First-principles data

1. AlTi2N (space group P63/mmc), Cl trapped at a vacancy of Ti: PBEsol on rescaled r2SCAN geometries (remark: not checked against measurements) log10 of the vacancy concentration per host atom required to trap 50% of the Cl at 100 °C -39.7, log10 of the vacancy concentration per host atom required to trap 50% of the Cl at 400 °C -22.6, log10 of the vacancy concentration per host atom required to trap 50% of the Cl at 800 °C -14.6